Simulation summary

According to r2SCAN, slip by 1/3[-1-123] on (11-22) in osmium (space group P63/mmc) (remark: not checked against measurements) has a unstable stacking fault energy (relaxed only along the normal) of 3229 mJ/m², a fraction of the slip at the energy's maximum (relaxed only along the normal) of 0.69 and a greatest restoring stress (relaxed only along the normal) of 34.80 GPa.